Relaxed structures from a DFT study of interstitial O near the interface of amorphous ZrO2 on amorphous Al2O3

They can include metastable forms and reference structures, such as a clean host or a free molecule. Learned potentials proposed many of the starting structures, and made any amorphous part.

A periodic cell (Al52O159Zr40, charge +1, net moment 1 μB), relaxed in HSE06:
251
Lattice="11 0 0 0 11 0 0 0 23.5601" pbc="T T T"
O 0.722 4.507 0.128
Zr 0.011 6.527 0.206
Zr 1.128 9.472 0.297
Zr 4.636 2.228 0.421
O 2.32 0.134 0.509
O 9.619 3.059 0.522
O 3.862 5.368 0.508
O 6.947 7.191 0.508
Zr 8.108 1.771 0.762
O 9.832 8.098 1.043
Zr 7.916 8.864 1.04
Zr 4.413 10.001 1.052
O 1.33 7.656 1.449
O 8.5 10.899 1.357
O 4.303 7.73 1.464
O 0.875 1.918 1.636
O 7.441 4.959 1.568
O 6.214 9.778 1.781
Zr 5.409 5.728 1.908
O 4.285 1.022 1.984
O 5.004 3.617 2.029
O 10.197 5.693 2.086
Zr 0 3.76 2.154
O 0.577 9.971 2.233
O 6.913 1.593 2.485
Zr 2.033 0.581 2.746
O 3.18 9.796 2.687
Zr 10.658 8.212 2.921
O 1.645 4.268 3.056
O 8.464 8.986 3.096
Zr 8.37 5.341 3.338
Zr 3.007 7.852 3.278
O 3.955 6.062 3.386
O 6.711 6.676 3.356
Zr 7.409 10.801 3.384
Zr 5.198 2.297 3.576
O 9.534 3.574 3.605
O 1.22 7.11 3.936
O 3.298 1.544 4.122
O 9.059 0.696 4.182
O 7.009 3.923 4.189
O 9.465 6.986 4.303
O 0.988 0.728 4.47
O 6.101 9.586 4.46
Zr 2.76 4.801 4.564
O 4.49 3.802 4.738
Zr 7.524 7.954 4.841
O 10.966 9.05 4.833
O 6.542 1.415 5.032
Zr 8.372 2.486 5.006
O 3.512 8.296 5.177
Zr 10.389 10.834 5.521
O 1.775 3.341 5.669
O 7.6 6.004 5.693
O 8.552 9.582 5.717
Zr 0.163 7.168 5.755
Zr 2.359 1.373 5.966
Zr 5.969 4.681 5.955
O 1.754 5.849 6.063
Zr 4.859 9.451 6.128
O 10.024 1.905 6.271
O 4.197 0.413 6.356
O 4.286 5.818 6.442
O 10.311 5.422 6.456
O 6.513 8.288 6.606
O 7.813 3.549 6.663
O 1.336 10.838 6.778
O 5.018 3.216 7.2
Zr 0.785 4.154 7.251
O 1.1 8.054 7.338
Zr 8.536 5.357 7.536
Zr 3.002 6.878 7.479
Zr 5.781 1.337 7.579
Zr 7.916 9.516 7.641
O 9.984 10.434 7.586
O 7.802 0.761 7.683
O 1.648 2.335 7.943
O 9.006 7.55 7.879
O 3.777 8.707 7.901
O 6.478 5.327 7.974
O 5.872 10.253 7.959
Zr 9.573 1.569 8.243
O 10.075 3.727 8.385
Zr 0.792 9.846 8.419
O 1.61 5.556 8.541
O 4.169 0.999 9.014
Zr 5.187 4.23 8.982
O 6.256 2.473 9.276
O 3.997 6.116 9.399
O 0.034 0.705 9.528
Zr 4.362 9.941 9.506
O 8.659 5.596 9.56
O 8.549 9.476 9.647
O 3.31 3.595 9.722
O 2.255 10.54 9.701
Zr 2.234 1.682 9.805
Zr 9.504 7.476 9.932
O 9.01 2.179 10.094
O 0.329 8.537 10.068
O 5.858 8.507 10.198
Zr 2.258 5.145 10.393
O 0.94 3.641 10.607
Zr 9.62 4.076 10.591
O 3.286 8.557 10.818
O 5.807 10.918 10.772
Zr 5.526 1.863 11.072
O 5.54 4.146 11.054
O 10.681 6.002 11.051
Zr 4.761 7.113 11.086
Zr 7.37 9.675 11.263
Zr 10.152 0.925 11.457
O 3.628 1.609 11.496
O 8.504 7.832 11.578
Zr 1.453 9.012 11.739
O 1.241 1.423 11.794
O 8.182 0.457 11.928
O 8.281 4.394 12.091
O 3.117 6.099 12.052
O 10.197 2.794 12.238
O 6.373 6.486 12.181
Al 6.592 4.732 12.287
O 10.859 10.128 12.288
Al 0.89 3.196 12.37
Al 10.757 6.232 12.817
O 4.499 9.6 12.824
O 6.36 2.154 12.907
O 4.963 8.398 12.889
Al 2.673 1.272 12.98
O 1.033 7.486 12.975
O 0.713 4.806 13.201
Al 7.66 7.344 13.158
O 7.335 9.146 13.246
O 2.06 10.461 13.359
Al 8.042 1.376 13.519
O 2.201 2.947 13.542
O 9.138 6.263 13.666
O 9.787 0.796 13.827
Al 2.69 6.606 13.824
O 4.066 0.818 14.011
O 6.654 4.647 14.05
Al 0.252 10.717 14.073
Al 8.427 4.573 14.202
Al 5.544 1.602 14.424
O 8.612 2.835 14.448
O 4.388 5.929 14.519
O 3.174 8.187 14.488
Al 3.528 10.014 14.459
O 6.943 0.495 14.682
Al 1.499 4.072 14.858
O 6.799 7.345 14.904
Al 6.862 9.707 14.863
O 0.843 1.212 15.046
Al 10.19 2.141 15.079
Al 4.82 7.611 15.137
Al 5.408 4.711 15.284
O 1.947 5.784 15.258
O 5.163 9.482 15.41
O 10.758 9.672 15.398
O 10.786 3.854 15.472
O 5.217 2.921 15.559
O 8.181 9.216 15.928
O 8.422 5.22 15.986
O 2.971 10.726 15.998
Al 8.18 7.358 16.115
Al 2.173 1.31 16.222
O 2.342 3.162 16.173
O 9.958 7.113 16.374
O 9.605 1.24 16.486
Al 10.215 5.211 16.625
Al 9.304 10.444 16.581
Al 0.046 8.482 16.681
O 4.338 7.312 16.829
Al 2.231 6.264 16.986
O 5.831 4.934 17.054
Al 4.306 10.313 17.176
O 5.238 0.77 17.343
Al 5.474 2.447 17.305
O 1.602 7.929 17.36
Al 7.607 4.699 17.525
O 7.218 2.881 17.554
O 0.677 5.536 17.559
Al 8.489 1.695 17.745
O 7.357 7.133 17.69
O 8.007 0.019 17.831
O 10.355 9.722 17.825
O 2.421 1.527 17.938
Al 2.491 3.37 17.961
Al 5.611 7.618 17.971
O 9.547 4.387 18.12
O 3.138 5.175 18.062
O 5.534 9.355 18.161
O 2.976 10.066 18.441
O 4.355 3.169 18.555
Al 4.841 4.991 18.602
Al 2.103 8.661 18.895
Al 6.882 10.228 18.881
O 1.121 3.558 19.133
Al 0.108 5.067 19.239
O 9.133 2.049 19.315
O 7.59 5.123 19.28
O 5.283 6.587 19.339
Al 10.663 10.377 19.44
Al 2.63 0.514 19.456
Al 8.013 6.952 19.457
O 9.741 6.834 19.682
O 7.657 8.839 19.668
O 0.813 0.635 19.768
Al 8.781 3.823 19.77
O 0.648 8.981 19.866
O 2.999 7.916 20.199
O 6.653 0.412 20.256
O 1.086 6.215 20.26
Al 0.936 2.323 20.383
O 5.285 4.422 20.414
O 2.695 2.019 20.461
Al 3.92 3.226 20.582
Al 10.989 7.551 20.645
O 9.401 10.757 20.578
Al 8.229 1.256 20.68
O 10.219 4.202 20.749
O 3.689 10.655 20.791
O 7.772 3 21.001
Al 2.665 6.312 21.048
Al 5.74 6.055 21.105
O 7.259 6.974 21.162
Al 5.237 0.289 21.44
O 2.947 4.541 21.378
Al 7.21 8.707 21.364
Al 3.936 8.909 21.356
O 5.006 2.221 21.6
O 5.628 9.374 21.651
Al 6.338 3.441 21.807
O 4.364 6.941 21.894
O 0.429 2.403 22.105
Al 9.461 10.605 22.333
O 0.079 8.063 22.357
O 8.421 1.008 22.46
O 6.402 5.049 22.514
Al 10.327 3.843 22.558
O 8.321 9.279 22.601
O 2.017 6.398 22.78
O 9.391 5.489 22.948
O 0.02 10.92 23.044
Al 2.502 4.549 23.147
O 3.147 8.887 23.061
O 5.087 0.335 23.231
Al 1.278 1.538 23.466
O 6.553 2.701 23.477
O 2.768 2.777 23.453
Al 7.712 5.699 23.487
Al 3.532 7.084 23.523

A periodic cell (Al52O159Zr40), relaxed in HSE06:
251
Lattice="11 0 0 0 11 0 0 0 23.5601" pbc="T T T"
Al 3.273 7.133 0.096
O 0.703 4.506 0.157
Zr 0.012 6.553 0.172
Zr 4.626 2.22 0.425
Zr 1.097 9.468 0.374
O 9.603 3.086 0.527
O 7.105 7.254 0.479
O 2.288 0.147 0.579
O 3.728 5.407 0.557
Zr 8.122 1.779 0.782
O 10.082 8.284 1.032
Zr 8.024 8.912 1.047
Zr 4.471 9.973 1.065
O 1.64 7.563 1.276
O 4.361 7.752 1.442
O 8.59 10.934 1.387
O 7.408 4.986 1.591
O 0.86 1.954 1.678
O 6.308 9.811 1.721
Zr 5.334 5.752 1.893
O 4.328 1.036 1.99
O 4.986 3.636 2.006
O 10.217 5.844 2.094
Zr 0.007 3.819 2.172
O 0.727 9.841 2.356
O 6.937 1.603 2.488
O 3.298 9.837 2.718
Zr 2.075 0.585 2.76
Zr 10.632 8.106 3.031
O 1.593 4.309 3.139
O 8.508 8.943 3.089
Zr 2.977 7.893 3.259
Zr 8.28 5.339 3.392
O 3.925 6.093 3.373
O 6.65 6.694 3.36
Zr 7.462 10.821 3.417
Zr 5.207 2.338 3.578
O 9.495 3.613 3.57
O 1.224 7.134 3.913
O 9.13 0.741 4.139
O 3.297 1.574 4.107
O 6.959 3.903 4.202
O 9.403 6.958 4.36
O 6.101 9.56 4.373
O 1.006 0.72 4.481
Zr 2.732 4.915 4.631
O 4.452 3.842 4.72
Zr 7.48 7.966 4.828
O 10.87 8.991 4.923
O 6.585 1.363 4.983
Zr 8.383 2.488 4.997
O 3.503 8.339 5.154
Zr 10.409 10.842 5.527
O 8.477 9.716 5.629
O 1.861 3.392 5.731
O 7.564 5.979 5.657
Zr 2.347 1.399 5.969
Zr 5.89 4.725 5.978
Zr 10.926 7.146 5.977
O 1.645 5.938 6.104
Zr 4.848 9.534 6.056
O 4.194 0.493 6.3
O 10.016 1.901 6.273
O 10.291 5.179 6.314
O 4.21 5.863 6.413
O 6.537 8.351 6.594
O 7.815 3.499 6.666
O 1.302 10.887 6.813
O 5.019 3.263 7.226
Zr 0.836 4.187 7.296
O 1.089 8.139 7.315
Zr 2.914 7.044 7.44
Zr 8.564 5.281 7.492
Zr 5.728 1.385 7.61
O 9.415 7.313 7.634
Zr 7.84 9.719 7.558
O 9.941 10.451 7.595
O 7.791 0.831 7.699
O 3.826 8.87 7.718
O 6.5 5.332 7.929
O 5.861 10.327 7.922
O 1.569 2.33 7.966
Zr 9.591 1.628 8.254
O 10.091 3.769 8.445
O 1.746 5.539 8.543
Zr 0.763 9.848 8.463
O 4.066 0.957 8.96
Zr 5.266 4.263 9.063
O 6.23 2.424 9.308
O 2.761 8.009 9.435
O 10.981 0.719 9.548
O 8.593 5.597 9.535
O 8.365 9.257 9.486
Zr 4.266 9.929 9.523
O 3.386 3.536 9.644
O 4.265 5.987 9.685
Zr 2.243 1.719 9.803
O 2.186 10.534 9.809
Zr 9.462 7.449 9.919
O 8.978 2.212 10.116
O 0.114 8.672 10.071
O 5.736 8.496 10.216
Zr 2.423 5.133 10.431
Zr 9.59 4.116 10.626
O 2.289 7.31 10.567
O 0.998 3.696 10.652
O 5.776 10.926 10.716
Zr 5.539 1.866 11.135
O 5.604 4.008 11.129
O 10.532 6.048 11.132
Zr 4.483 7.318 11.236
Zr 7.274 9.64 11.183
Zr 10.156 0.922 11.468
O 3.624 1.664 11.501
O 3.611 9.176 11.535
O 8.428 7.864 11.589
Zr 1.504 9.039 11.705
O 1.236 1.425 11.808
O 8.2 0.364 11.923
O 8.225 4.486 12.141
O 10.187 2.813 12.228
Al 6.51 4.831 12.313
O 3.217 5.836 12.255
O 6.16 6.57 12.257
O 10.892 10.132 12.326
Al 0.892 3.209 12.386
Al 10.76 6.276 12.878
Al 2.683 1.234 12.958
O 6.41 2.076 12.953
O 1.102 7.481 13.034
Al 7.562 7.367 13.125
O 6.964 9.113 13.157
O 0.657 4.795 13.264
O 2.053 10.459 13.438
Al 8.058 1.345 13.521
O 2.184 2.901 13.588
O 9.09 6.333 13.705
O 9.793 0.8 13.833
Al 2.728 6.551 13.835
O 4.187 0.64 13.85
O 6.61 4.635 14.067
Al 8.394 4.577 14.147
O 3.538 8.163 14.125
Al 0.258 10.708 14.087
Al 5.578 1.511 14.436
O 8.613 2.841 14.438
Al 3.548 10 14.441
O 6.997 0.451 14.724
O 4.366 5.868 14.689
Al 6.827 9.674 14.838
Al 1.48 4.072 14.878
O 6.758 7.348 14.912
O 0.807 1.196 15.109
Al 10.174 2.137 15.1
Al 4.889 7.536 15.199
Al 5.387 4.62 15.319
O 1.925 5.813 15.281
O 5.146 9.491 15.422
O 10.757 9.648 15.403
O 10.783 3.83 15.519
O 5.188 2.833 15.556
O 8.19 9.176 15.846
O 8.396 5.218 15.982
O 3.002 10.756 15.965
Al 8.174 7.308 16.097
Al 2.147 1.311 16.249
O 2.341 3.167 16.197
O 9.949 7.086 16.399
O 9.564 1.216 16.485
Al 10.196 5.188 16.633
Al 9.276 10.417 16.556
Al 0.021 8.464 16.693
O 4.311 7.381 16.864
Al 2.199 6.231 17.017
O 5.817 4.881 17.073
Al 4.311 10.298 17.176
Al 5.455 2.425 17.324
O 1.591 7.913 17.344
O 5.228 0.755 17.365
O 7.201 2.846 17.538
Al 7.604 4.654 17.517
O 0.662 5.498 17.567
O 7.33 7.147 17.684
Al 8.456 1.65 17.751
O 10.323 9.71 17.818
O 7.983 10.97 17.822
O 2.429 1.52 17.954
Al 2.49 3.363 17.985
Al 5.596 7.632 18.014
O 9.527 4.357 18.115
O 3.146 5.167 18.079
O 5.529 9.362 18.195
O 2.955 10.056 18.407
O 4.356 3.158 18.59
Al 4.854 4.979 18.639
Al 2.106 8.643 18.885
Al 6.888 10.203 18.921
O 1.115 3.534 19.151
Al 0.096 5.04 19.246
O 9.088 2.041 19.316
O 7.57 5.102 19.258
O 5.272 6.581 19.364
Al 10.66 10.368 19.428
Al 2.64 0.488 19.463
Al 7.985 6.927 19.463
O 9.718 6.805 19.67
O 7.65 8.812 19.705
O 0.819 0.618 19.77
Al 8.766 3.817 19.775
O 0.639 8.964 19.83
O 1.097 6.216 20.189
O 3.006 7.911 20.183
O 6.654 0.403 20.272
Al 0.954 2.298 20.405
O 2.706 1.99 20.474
O 5.29 4.428 20.451
Al 3.928 3.207 20.593
Al 10.982 7.53 20.608
O 9.406 10.771 20.564
Al 8.215 1.262 20.703
O 10.205 4.205 20.75
O 3.701 10.619 20.769
O 7.768 3.016 21.027
Al 2.663 6.302 21.027
Al 5.681 6.07 21.178
O 7.233 6.937 21.174
Al 5.229 0.266 21.445
O 2.943 4.519 21.361
Al 7.215 8.67 21.413
Al 3.928 8.865 21.396
O 5.018 2.212 21.599
O 5.63 9.35 21.678
Al 6.331 3.451 21.839
O 4.29 6.945 21.943
O 0.426 2.41 22.116
O 0.04 8.044 22.304
Al 9.491 10.621 22.317
O 8.435 1.01 22.468
Al 10.317 3.847 22.569
O 6.352 5.058 22.588
O 8.364 9.291 22.588
O 1.927 6.345 22.682
O 9.39 5.49 22.951
Al 2.468 4.541 23.131
O 3.096 8.921 23.062
O 0.032 10.94 23.059
O 5.051 0.328 23.222
Al 1.252 1.541 23.507
O 6.55 2.686 23.486
O 2.754 2.772 23.452
Al 7.717 5.697 23.516

A periodic cell (Al52O159Zr40), relaxed in HSE06:
251
Lattice="11 0 0 0 11 0 0 0 23.5601" pbc="T T T"
Al 3.283 7.119 0.068
O 0.702 4.494 0.155
Zr 0.023 6.539 0.169
Zr 4.611 2.229 0.432
Zr 1.103 9.451 0.387
O 9.599 3.073 0.518
O 3.732 5.396 0.545
O 7.125 7.235 0.489
O 2.286 0.143 0.584
Zr 8.11 1.796 0.802
Zr 8.057 8.869 1.047
Zr 4.474 9.968 1.027
O 10.105 8.26 1.065
O 1.67 7.545 1.244
O 4.376 7.747 1.408
O 8.56 10.94 1.415
O 7.416 4.971 1.6
O 0.84 1.933 1.682
O 6.314 9.772 1.699
Zr 5.331 5.756 1.896
O 4.368 1.049 1.997
O 4.985 3.649 2.006
O 10.223 5.838 2.112
Zr 10.989 3.803 2.177
O 0.758 9.785 2.384
O 6.974 1.64 2.605
O 3.32 9.855 2.671
Zr 2.055 0.57 2.767
O 1.576 4.301 3.122
Zr 10.659 8.025 3.08
O 8.506 8.935 3.104
Zr 2.979 7.904 3.198
Zr 7.433 10.777 3.327
Zr 8.27 5.339 3.406
O 3.927 6.113 3.359
O 6.658 6.696 3.369
Zr 5.15 2.388 3.606
O 9.469 3.58 3.572
O 1.282 7.04 3.865
O 3.242 1.618 4.087
O 6.944 3.946 4.224
O 8.991 0.661 4.282
O 9.403 6.947 4.394
O 6.13 9.638 4.437
O 0.961 0.699 4.479
Zr 2.647 5.004 4.619
O 4.399 3.922 4.696
Zr 7.481 7.964 4.88
Zr 8.334 2.488 5.028
O 10.95 8.942 4.963
O 3.489 8.408 5.062
O 6.411 1.553 5.208
Zr 10.391 10.794 5.569
O 1.824 3.431 5.701
O 7.53 6 5.712
O 8.573 9.52 5.747
Zr 2.296 1.419 5.962
Zr 5.836 4.767 5.98
Zr 10.879 7.178 6.125
Zr 4.782 9.5 6.058
O 4.106 0.454 6.241
O 1.606 5.968 6.174
O 10.007 1.92 6.277
O 10.227 5.193 6.33
O 4.162 5.929 6.427
O 6.471 8.355 6.619
O 7.739 3.488 6.697
O 1.26 10.893 6.818
O 4.877 3.318 7.195
Zr 0.77 4.178 7.272
Zr 5.757 1.478 7.389
Zr 8.507 5.252 7.538
O 1.105 8.118 7.481
O 7.786 0.824 7.642
Zr 2.915 6.929 7.638
Zr 7.79 9.718 7.608
O 9.917 10.461 7.633
O 9.405 7.301 7.682
O 3.751 8.784 7.846
O 5.795 10.415 7.817
O 1.543 2.351 7.941
O 6.439 5.32 7.96
Zr 9.575 1.612 8.258
O 10.033 3.743 8.432
Zr 0.754 9.884 8.497
O 1.565 5.55 8.573
O 3.963 1.047 8.822
Zr 5.124 4.264 9.037
O 6.17 2.455 9.191
Zr 4.345 10.088 9.372
O 0.007 0.73 9.55
O 4.09 6.089 9.455
O 8.293 9.257 9.513
O 8.608 5.586 9.562
Zr 2.285 1.811 9.78
O 3.239 3.674 9.767
O 2.244 10.392 9.838
Zr 9.443 7.466 9.924
O 5.697 8.495 9.993
O 8.961 2.192 10.12
O 0.062 8.726 10.095
O 2.422 7.549 10.442
Zr 2.212 5.384 10.491
O 5.883 10.994 10.497
Zr 9.635 4.087 10.615
O 0.877 3.786 10.65
Zr 5.671 1.891 11.082
O 5.636 4.047 11.06
O 10.629 6.089 11.099
Zr 4.526 7.369 11.156
Zr 7.14 9.575 11.255
O 3.755 1.612 11.44
Zr 10.147 0.881 11.468
O 3.829 9.355 11.484
O 8.407 7.823 11.563
O 1.313 1.458 11.727
Zr 1.49 8.998 11.653
O 8.181 0.339 11.911
O 8.271 4.469 12.135
O 10.205 2.753 12.239
O 3.273 5.929 12.219
O 6.211 6.586 12.208
Al 6.553 4.851 12.267
O 10.911 10.123 12.318
Al 0.908 3.197 12.352
O 4.963 9.219 12.358
Al 2.751 1.243 12.893
O 6.452 2.09 12.937
Al 10.779 6.273 12.867
O 1.107 7.478 13.021
O 0.694 4.794 13.224
Al 7.617 7.339 13.153
O 7.252 9.111 13.26
O 2.113 10.455 13.361
Al 8.081 1.318 13.516
O 2.214 2.899 13.544
O 9.128 6.308 13.696
O 9.809 0.765 13.832
Al 2.754 6.559 13.836
O 4.199 0.694 13.868
O 6.634 4.644 14.028
Al 8.416 4.551 14.134
Al 0.3 10.688 14.074
O 3.449 8.163 14.233
Al 5.606 1.54 14.42
O 8.634 2.817 14.436
Al 3.608 9.998 14.396
O 7.009 0.464 14.73
O 4.392 5.877 14.672
Al 1.511 4.054 14.85
O 6.777 7.318 14.931
Al 6.883 9.687 14.877
O 0.839 1.181 15.079
Al 10.201 2.117 15.082
Al 4.891 7.549 15.2
Al 5.43 4.642 15.303
O 1.947 5.788 15.264
O 5.188 9.477 15.401
O 10.784 9.642 15.402
O 10.81 3.819 15.487
O 5.233 2.854 15.552
O 8.207 9.173 15.923
O 3.036 10.738 15.936
O 8.418 5.195 15.976
Al 8.186 7.309 16.118
Al 2.186 1.293 16.215
O 2.369 3.15 16.171
O 9.963 7.074 16.394
O 9.605 1.218 16.493
Al 10.216 5.172 16.614
Al 9.313 10.42 16.575
Al 0.04 8.452 16.686
O 4.329 7.372 16.871
Al 2.221 6.221 16.998
O 5.844 4.888 17.069
Al 4.329 10.291 17.159
Al 5.484 2.421 17.314
O 1.603 7.895 17.344
O 5.248 0.75 17.363
O 7.227 2.847 17.547
Al 7.626 4.656 17.521
O 0.684 5.478 17.546
O 7.349 7.13 17.702
Al 8.495 1.664 17.757
O 10.358 9.7 17.826
O 8.021 10.986 17.844
O 2.449 1.508 17.929
Al 2.507 3.349 17.961
Al 5.613 7.627 18.015
O 9.552 4.355 18.115
O 3.162 5.154 18.064
O 5.553 9.36 18.183
O 2.971 10.046 18.393
O 4.378 3.152 18.58
Al 4.87 4.976 18.625
Al 2.12 8.635 18.875
Al 6.905 10.211 18.915
O 1.137 3.519 19.139
Al 0.122 5.024 19.226
O 9.107 2.049 19.332
O 7.592 5.098 19.268
Al 2.658 0.482 19.441
O 5.284 6.574 19.364
Al 10.679 10.36 19.437
Al 7.998 6.928 19.472
O 9.726 6.818 19.677
O 7.657 8.819 19.711
O 0.838 0.612 19.761
Al 8.786 3.821 19.785
O 0.664 8.961 19.845
O 1.113 6.212 20.168
O 3.025 7.902 20.172
O 6.671 0.404 20.279
Al 0.974 2.288 20.398
O 5.309 4.421 20.447
O 2.726 1.981 20.46
Al 3.947 3.2 20.574
Al 0.001 7.523 20.608
O 9.427 10.777 20.578
Al 8.231 1.265 20.715
O 10.231 4.211 20.748
O 3.722 10.614 20.753
Al 2.677 6.29 21.009
O 7.798 3.021 21.056
Al 5.692 6.063 21.173
O 7.239 6.94 21.179
O 2.956 4.506 21.35
Al 5.239 0.271 21.441
Al 7.221 8.674 21.415
Al 3.938 8.865 21.383
O 5.031 2.212 21.596
O 5.637 9.35 21.698
Al 6.34 3.447 21.84
O 4.299 6.937 21.937
O 0.427 2.392 22.108
O 0.043 8.031 22.312
Al 9.495 10.622 22.326
O 8.432 1.003 22.492
Al 10.324 3.837 22.56
O 6.36 5.053 22.59
O 8.377 9.284 22.599
O 1.93 6.328 22.66
O 9.397 5.478 22.956
O 3.098 8.92 23.045
Al 2.468 4.532 23.119
O 0.025 10.928 23.09
O 5.051 0.343 23.217
Al 1.242 1.529 23.51
O 6.546 2.683 23.506
O 2.74 2.763 23.454
Al 7.726 5.673 23.523
